Simulation summary

- (112)-oriented SrRhSn4 surface (No. 63): DFT (r2SCAN) specific surface energy 0.6 J m⁻²